| formula | symmetry | system | theory | remark | result |
|---|---|---|---|---|---|
| (2×2)-O_fcc/Ir(111) at θ_O = 0.25 | - | N atom (bonded to 2 C and Zr; N-C 1.37 to 1.45 Å, N-Zr 2.15 Å; one of 2 alike) of intact adsorbed ZrCp(NMe2)3, adsorbed at an areal density of 0.98/nm² | PBEsol ΔSCF on r²SCAN+rVV10 geometries | not checked against measurements | N 1s binding energy shift relative to N bonded to 2 C and Zr in gas-phase CpZr(NMe2)3, with the work function of the adsorbate-free surface added 0.20 eV |
| Ru(0001) (clean surface) | - | N atom (bonded to 3 C, and to Ru of the surface) of intact adsorbed NMe3, adsorbed at an areal density of 0.99/nm² | RPBE ΔSCF on r²SCAN+rVV10 geometries | not checked against measurements | core-level N 1s binding-energy shift (relative to N bonded to 3 C in gaseous NMe3, after adding the adsorbate-free surface's work function) 0.29 eV |
| α-cristobalite SiO2(101) surface with 4.9 single silanol groups per nm² | - | N atom (in C6H18HfN3; bonded to 2 C and Hf; one of 3 alike) of the adsorbed product of the step O-H* + HfCp(NMe2)3 → O-Hf(NMe2)3* + CpH, adsorbed at an areal density of 0.61/nm² | HSE06 ΔSCF on r²SCAN+rVV10 geometries | not checked against measurements; the product may have lower forms | N 1s core-level shift relative to N bonded to 2 C and one Hf in gas-phase CpHf(NMe2)3 0.18 eV |
| Si(100)-(2×1), with one OH and one H on each dimer, and every OH on the same side of the row | - | N atom (in C2H6N; bonded to 2 C, and to Si of the surface) of reacted Sn(NMe2)4 (split into C6H19N3Sn (with H from the slab, on Si) and C2H6N (on Si)), coverage 0.85 per nm² | r²SCAN ΔSCF on r²SCAN+rVV10 geometries | not checked against measurements; other products may be lower | XPS chemical shift of N 1s relative to nitrogen bonded to 2 C and Sn in gaseous tetrakis(dimethylamino)tin -0.42 eV; initial-state N 1s binding-energy shift vs. N bound to 2 C and Sn in gas-phase TDMASn 0.78 eV; final-state (screening) part of the N 1s shift (relative to N bonded to 2 C and Sn in gaseous Sn(NMe2)4) -1.20 eV |
| pristine CoSi2(111) terminated by a complete Si–Co–Si triple layer | - | N atom (in C8H21N2Si; bonded to H, C and Si, and to Si of the surface) of reacted SiH2(NHtBu)2 (split into C8H21N2Si (on Co and Si) and H (on Co and Si)), adsorbed at an areal density of 0.91/nm² | PBEsol ΔSCF on r²SCAN+rVV10 geometries | not checked against measurements; other products may be lower | core-level N 1s binding-energy shift (relative to N bonded to H, C and Si in gaseous SiH2(NHtBu)2, after adding the adsorbate-free surface's work function) 0.47 eV |
| β-Si3N4 (0001) with surface densities of 6.0 nm⁻² for NH2 and 6.0 nm⁻² for NH | - | N atom (in C3H12HfN3; bonded to 2 H and Hf; one of 2 alike) of the adsorbed product of the step N-Hf(NH2)(NEtMe)2* + NH3 → N-Hf(NH2)2(NEtMe)* + HNEtMe (earlier: Hf(NEtMe)4 binds at N-H and loses NEtMe as HNEtMe, then NH3 replaces the grafted group's NEtMe with NH2, releasing HNEtMe), adsorbed at an areal density of 0.67/nm² | r²SCAN ΔSCF on r²SCAN+rVV10 geometries | not checked against measurements; the product may have lower forms | E_B(N 1s) − E_B(N 1s of N bonded to 3 H in gas-phase NH3) -4.19 eV; initial-state N 1s chemical shift referenced to N bonded to 3 H atoms in the free NH3 molecule -1.67 eV; screening term in ΔE_B(N 1s) relative to N bound to 3 H in NH3(g) -2.52 eV |
| Al0.25Ga0.75N capped with Si3N4 on its polar surfaces | - | N atom (bonded to 2 Si at 1.64 to 1.65 Å with an angle of 151°; 3.8 Å from the defect's centre; 1.7 Å into the amorphous Si3N4 from the interface at the N face (000-1) of Al0.25Ga0.75N) at an N vacancy (charge -1; 1.4 Å into the amorphous Si3N4 from the interface at the N face (000-1) of Al0.25Ga0.75N) in a stack | r²SCAN ΔSCF on HSE06 geometries | atoms' shifts narrowly missed their lab check; one small model of the interface; includes this model's interface dipole | E_B(N 1s) − ⟨E_B⟩(N 1s inside defect-free Al0.25Ga0.75N) -1.97 eV |
| amorphous InGaZnO4 bearing 6.9 OH groups per square nanometer | - | N atom (in C8H25N4Sn; bonded to 2 C and Sn, and to Ga of the surface) of reacted Sn(NMe2)4 (turned into C8H25N4Sn (with H from the slab, on Ga and O)), adsorbed at an areal density of 0.86/nm² | PBEsol ΔSCF on r²SCAN+rVV10 geometries | not checked against measurements; one small patch, and a learned potential made the glass; the surface is metastable, as it has a lower form; other products may be lower | XPS chemical shift of N 1s relative to nitrogen bonded to 2 C and Sn in gaseous tetrakis(dimethylamino)tin 0.50 eV |
| wurtzite GaN | P63mc | Y on Ga's site, charge 0, atom: N with 3 Ga at 1.91 to 1.92 Å and 1 Y at 2.18 Å, 2.2 Å from the defect | HSE06 ΔSCF on r²SCAN geometries | such values missed their lab check | ΔBE(N 1s) vs. defect-free bulk -0.57 eV |
| amorphous HfO2 with 6.7 OH per nm² | - | N atom (in C8H25N4Sn; bonded to 2 C and Sn) of reacted Sn(NMe2)4 (turned into C8H25N4Sn (with H from the slab, on Hf and O)), coverage 0.84 per nm² | HSE06 ΔSCF on r²SCAN+rVV10 geometries | not checked against measurements; one small patch, and a learned potential made the glass; other products may be lower | XPS chemical shift of N 1s relative to nitrogen bonded to 2 C and Sn in gaseous tetrakis(dimethylamino)tin -0.86 eV |
| bare α-Al2O3(0001) | - | N atom (in C2H6N; bonded to 2 C, and to Al of the surface) of the adsorbed product of the step SiMe2(NMe2)2 → SiMe2(NMe2)* + NMe2*, coverage 0.73 per nm² | HSE06 ΔSCF on r²SCAN+rVV10 geometries | not checked against measurements; the product may have lower forms | N 1s binding energy shift relative to N bonded to 2 C and one Si in gas-phase SiMe2(NMe2)2 -2.03 eV |
| wurtzite aluminum nitride | P63mc, hexagonal | phosphorus-on-aluminum substitution (P_Al), charge -2, atom: N with 1 P at 1.85 Å and 3 Al at 1.85 to 1.90 Å, 1.8 Å from the defect | r²SCAN ΔSCF | such values missed their lab check | ΔBE(N 1s) vs. defect-free bulk -0.72 eV; initial-state component of the nitrogen 1s XPS chemical shift, referenced to the defect-free host -0.39 eV; final-state relaxation contribution to the N 1s BE shift from the perfect-lattice value -0.33 eV |
| bare TiN(100) | - | N atom (bonded to 3 Si, and to Ti of the surface) of intact adsorbed trisilylamine, coverage 0.86 per nm² | r²SCAN ΔSCF on r²SCAN+rVV10 geometries | not checked against measurements; at best metastable, as a reacted form is lower | nitrogen 1s core-electron binding energy shift (ΔCEBE) from N bonded to 3 Si in gaseous SiH3(NSi2H6), after addition of the work function of the surface without adsorbate -2.03 eV; initial-state component of the N 1s XPS chemical shift with respect to N coordinated by 3 Si in gaseous SiH3(NSi2H6), after addition of the adsorbate-free substrate's work function 0.34 eV; N 1s binding-energy shift due to final-state effects, relative to nitrogen bonded to 3 silicon atoms in gaseous SiH3(NSi2H6), after adding the work function of the surface without adsorbates -2.37 eV |
| Si3N4/Si(001) | - | N atom (bonded to 3 Si at 1.69 to 1.85 Å; 3.3 Å from the defect's centre; 2.0 Å into the amorphous Si3N4 from the interface) at interstitial H (charge -1; 1.1 Å into the amorphous Si3N4 from the interface) in a stack | HSE06 ΔSCF | atoms' shifts narrowly missed their lab check; one small model of the interface | N 1s chemical shift relative to the same atom in the absence of the defect -0.98 eV |
| GaN capped with Si3N4 on its polar surfaces | - | N atom (bonded to 3 Si at 1.74 to 1.78 Å; 2.9 Å from the defect's centre; 4.2 Å into the amorphous Si3N4 from the interface at the Ga face (0001) of GaN) at an N vacancy (charge 0; spin moment 1 μB; 5.1 Å into the amorphous Si3N4 from the interface at the Ga face (0001) of GaN) in a stack | PBEsol ΔSCF on HSE06 geometries | atoms' shifts narrowly missed their lab check; one small model of the interface; the mean of any spin-split line; includes a wider rearrangement of the stack; atoms move off their sites; includes this model's interface dipole | E_B(N 1s) − ⟨E_B⟩(N 1s inside defect-free GaN) -0.01 eV |
| epitaxial Al0.25Ga0.75N constrained to the in-plane lattice of its GaN(0001) substrate | - | N atom (bonded to 4 Ga at 1.91 to 1.97 Å; 2.4 Å from the defect's centre; 6.1 Å into the GaN from the interface at the N face (000-1) of GaN) at interstitial H (charge -1; 5.5 Å into the GaN from the interface at the Ga face (0001) of GaN) in a stack | r²SCAN ΔSCF on HSE06 geometries | atoms' shifts narrowly missed their lab check; one small model of the interface; the alloy is an ordered stand-in | E_B(N 1s) − ⟨E_B⟩(N 1s inside defect-free GaN) -0.79 eV |
| bare monoclinic ZrO2(-111) | - | N atom (bonded to 2 C and Hf, and to Zr of the surface; one of 2 alike) of intact adsorbed Hf(NMe2)4, coverage 0.75 per nm² | HSE06 ΔSCF on r²SCAN+rVV10 geometries | not checked against measurements | N 1s binding energy shift relative to N bonded to 2 C and one Hf in gas-phase TDMAH -0.27 eV |
| sinoite (disilicon dinitride oxide) | - | hydrogen-hydrogen pair (H_i–H_i), charge 0, atom: N with 3 Si at 1.71 to 1.72 Å, 4.5 Å from the defect | r²SCAN ΔSCF | such values missed their lab check | ΔBE(N 1s) vs. defect-free bulk -0.07 eV; initial-state component of the nitrogen 1s XPS chemical shift, referenced to the defect-free host -0.10 eV; final-state relaxation contribution to the N 1s BE shift from the perfect-lattice value 0.03 eV |